Simulation summary

At the HISS level, substitutional N at the O site in amorphous InGaZnO4 (O site with Ga–O = 1.83 Å and Zn–O = 1.93, 1.96 Å before defect formation) (remark: a learned potential made the glass; not checked against measurements, and a related check on crystals missed; a single hole may be bound too weakly; one site in one model; includes a lasting rearrangement of the glass) shows a charge-state transition level (0/+) under the CBM of 2.10 eV and a charge-state transition level (0/+) referenced to the VBM of 1.40 eV.